First-principles data

[PBEsol] HfPd4Ga3 (R-3m): electronic density of states near the Fermi level (within about 0.2 eV) = 0.503 states/eV per atom
[PBEsol] MoMnGaC (P-3m1): electronic density of states near the Fermi level (within about 0.2 eV) = 0.445 states/eV per atom, spin polarisation of the electronic states near the Fermi level = -32.99 %, isotropic shear modulus μ (Hill approximation) = 100.9 GPa, E_VRH = 256.9 GPa, elastic stiffness c11 = 300.4 GPa, elastic stiffness c12 = 78.64 GPa
[SCAN+rVV10] TaAu5 (Cmmm): electronic density of states near the Fermi level (within about 0.2 eV) = 0.598 states/eV per atom
[r²SCAN] Mo2Ir3Zn (P4/mmm): electronic density of states near the Fermi level (within about 0.2 eV) = 0.505 states/eV per atom
[PBEsol] Ti3V3C4 (P3m1): electronic density of states near the Fermi level (within about 0.2 eV) = 0.499 states/eV per atom, spin polarisation of the electronic states near the Fermi level = 0.26 %, maximum local spin moment = 0.458 Bohr magnetons
[PBEsol+U] ErZrCo2 (Fm-3m) (remark: doubtful: the run may have ended in a false, metastable or unconverged electronic or spin state): electronic density of states near the Fermi level (within about 0.2 eV) = 3.004 states/eV per atom, average Fermi velocity = 1.011 10⁵ m/s, spin polarisation of the electronic states near the Fermi level = -75.76 %, maximum local spin moment = 2.815 Bohr magnetons
[r2SCAN-L] LaC2 (Fm-3m): electronic density of states near the Fermi level (within about 0.2 eV) = 0.921 states/eV per atom, average Fermi velocity = 4.896 10⁵ m/s
[LDA] Zr2As2Te (Immm): electronic density of states near the Fermi level (within about 0.2 eV) = 0.165 states/eV per atom